compound  case  method  remark  (+2/+1) charge transition level above the VBM of amorphous InGaZnO$_{4}$ [eV]
an O vacancy with added S near the interface of amorphous Al2O3 on amorphous InGaZnO4  2.0 Å into the amorphous Al2O3 from interface 1  HISS  one site in one model; one charge is only metastable; the same calculation in HSE06 missed its lab check  3.74